First-principles data

Crystal  Symmetry  Case  Functional  Remark  Result
TaWSe4  Cm  sheet, 1 layer  r2SCAN+rVV10  doubtful: it includes the strain energy of another functional's geometry  ΔE_f -0.67 eV/atom
AlInN2  P3m1  (11-20) face, film thickness 6.6 Å  PET-OMat-S (machine-learned potential)  -  specific surface energy 1.35 J m⁻²